Computed values

compound & space group & system & theory & remark & result \\
\hline
tetragonal Ag$_2$GeHgSe$_4$ & I-42m, tetragonal & (100) slab, t$_{film}$ = 5.9 Å & vdW-DF-C09 & - & calculated E$_g$ (direct) 1.208 eV \\
NaCl-type gallium(II) telluride & - & $\mathrm{Sb_{Ga}}$ center, sublattice concentration 1/16 & PBEsol & - & mean density of states in a window of roughly ±0.4 eV centred on E$_F$ 0.391 states/eV per atom \\
monoclinic Ag$_3$SbTe$_4$ & C2/m, monoclinic & - & SCAN+rVV10 & - & mean density of states in a window of roughly ±0.4 eV centred on E$_F$ 0.423 states/eV per atom \\
tetragonal CsCuO & I4/mmm, tetragonal & - & r2SCAN & - & isotropic shear modulus μ (Hill approximation) 9.59 GPa; Hill Young's modulus E$_H$ 25.76 GPa; single-crystal elastic constant C11 44.24 GPa; single-crystal elastic constant C12 19.95 GPa; single-crystal elastic constant C13 16.83 GPa; single-crystal elastic constant C33 51.56 GPa \\
hexagonal NiSn$_2$Y$_6$ & P-62m, hexagonal & $\mathrm{Ge_{Sn}}$ center, sublattice concentration 1/6 & HSE06 & - & ΔE$_{sub}$ 0.15 eV \\
L21 CeCu2In & - & (110) surface, 9.4 Å film & BEEF-vdW & - & mean density of states in a window of roughly ±0.2 eV centred on E$_F$ 1.646 states/eV per atom; spin polarisation near the Fermi level 48.89 %; largest atomic spin magnetic moment 0.983 μB \\
trigonal CoCu$_4$Pt & P-3m1, trigonal & - & PBEsol & - & magnetic moment 0.25 μB per atom \\
orthorhombic B$_2$CY & Pbam, orthorhombic & (100) slab, t$_{film}$ = 13.4 Å & HSE12s & - & calculated electronic band gap 0.00 eV \\
hexagonal Co$_3$Ge$_2$Sr & P6/mmm, hexagonal & $\mathrm{Cu_{Co}}$ center, sublattice concentration 1/18 & r2SCAN & - & cell length a 5.476 Å; c 3.543 Å; average nearest-neighbor distance at the 4-coordinate dopant site 2.449 Å; relative change in volume per atom 0.546 % \\
orthorhombic Nb$_9$Se$_5$Te & Fmm2, orthorhombic & - & rev-vdW-DF2 & - & excess enthalpy over a mechanical mixture of I4/mmm Nb$_3$Te$_2$ and I4/mmm Nb$_3$Se$_2$ 3.299 meV/atom \\
tetragonal Co$_2$Ga$_3$Ni & P4/mmm, tetragonal & (110) slab, t$_{film}$ = 7.9 Å & r2SCAN+rVV10 & doubtful: it includes the strain energy of another functional's geometry & surface energy 1.73 J/m2 \\
ZrAgZn2 & P4/mmm & neutral Zr-on-Ag antisite, 32-atom cell & HSE06 & - & mean density of states in a window of roughly ±0.4 eV centred on E$_F$ 0.452 states/eV per atom \\
hcp elemental silver & - & $\mathrm{Ni_{Ag}}$ center, sublattice concentration 1/36 & MACE-MPA-0 (machine-learned potential) & - & ΔE$_{sub}$ 0.79 eV \\
trigonal CuPd$_2$Sc$_3$ & P-3m1, trigonal & (10-10) slab, t$_{film}$ = 11.9 Å & HSE06 & doubtful: it includes the strain energy of another functional's geometry & surface energy 1.44 J/m2 \\
monoclinic Co$_2$NbTe$_3$ & P2$_1$/m, monoclinic & neutral $\mathrm{V_{Te}}$ center (next to 3 Co and 2 Nb), 24-atom simulation cell & rVV10 & - & mean density of states in a window of roughly ±0.4 eV centred on E$_F$ 0.835 states/eV per atom; spin polarisation near the Fermi level -34.53 %; cell spin magnetic moment 8.411 μB; largest atomic spin magnetic moment 1.267 μB \\
PtNiCuAl3 & P3m1 & Ag substituting for Cu, 1 in 6 & r2SCAN+SOC & - & ΔE$_{sub}$ 0.81 eV \\
orthorhombic Ag$_2$InSr$_5$ & Fmmm, orthorhombic & - & HSE06 & - & mean density of states in a window of roughly ±0.4 eV centred on E$_F$ 0.630 states/eV per atom \\
orthorhombic Cu$_6$NiPt$_5$ & Immm, orthorhombic & - & PBEsol & - & K$_0$ 221 GPa \\
rhombohedral Sc$_2$S$_3$ (scandium sesquisulfide) & R-3c, rhombohedral & (10-10) slab, t$_{film}$ = 3.7 Å & PBEsol & - & EA 4.04 eV \\
Co2CuAg3Al4 & Amm2 & - & EAM (force field) & - & V/N 15.2 A^3/atom \\
Fe2Co3Ge & P-3m1 & (10-10) surface, 6.9 Å film & PBEsol & - & magnetic moment 1.56 μB per atom \\
rhombohedral Hf$_3$N$_8$WY$_3$ & R-3m, rhombohedral & - & PBEsol & - & mean density of states in a window of roughly ±0.4 eV centred on E$_F$ 0.291 states/eV per atom \\
rhombohedral CdIn$_4$P$_4$Se & R3m, rhombohedral & - & HSE12 & - & calculated electronic band gap 1.50 eV \\
tetragonal GePd$_2$Si & P4mm, tetragonal & $\mathrm{Pt_{Pd}}$ center (10-fold site), sublattice concentration 1/16 & HSE06 & - & ΔE$_{sub}$ -0.11 eV \\
rhombohedral AlCaGaIr & R3m, rhombohedral & neutral $\mathrm{V_{Al}}$ center, 52-atom simulation cell & mTASK & - & mean density of states in a window of roughly ±0.4 eV centred on E$_F$ 0.341 states/eV per atom \\
monoclinic Se$_4$Ta$_2$Ti & C2/m, monoclinic & - & HISS & - & calculated electronic band gap 0.00 eV \\
cubic NbRh$_3$ & Pm-3m, cubic & $\mathrm{Cu_{Rh}}$ center, Cu doping level: 8.33% & r2SCAN & - & cell length a 3.858 Å; average nearest-neighbor distance at the 12-coordinate dopant site 2.720 Å; relative change in volume per atom -0.627 % \\
tetragonal AlRh$_2$Sc$_3$ & P4/mmm, tetragonal & (101) slab, t$_{film}$ = 12.3 Å & SG4 & - & vacuum work function 3.53 eV \\
orthorhombic GeNb$_8$ & Fmmm, orthorhombic & (010) slab, t$_{film}$ = 9.7 Å & r2SCAN+rVV10 & - & vacuum work function 4.11 eV \\
rhombohedral Bi$_2$CaO$_6$Sr & R3, rhombohedral & - & r2SCAN & doubtful: the cell and its end members may not have kept one structure & excess enthalpy over a mechanical mixture of R-3 SrBiO$_3$ and R-3 CaBiO$_3$ -1.886 meV/atom \\
monoclinic Cu$_6$InZn$_6$ & C2/m, monoclinic & neutral $\mathrm{V_{Zn}}$ center (site 1 of 3), 26-atom simulation cell & r2SCAN+SOC & - & mean density of states in a window of roughly ±0.4 eV centred on E$_F$ 0.261 states/eV per atom \\
Mg2CdZnO4 & Cm & neutral Cd-on-Zn antisite, 32-atom cell & PBEsol & - & calculated largest spacing between adjacent energy levels near the Fermi level 1.032 eV; calculated highest occupied to lowest unoccupied eigenvalue gap 1.032 eV \\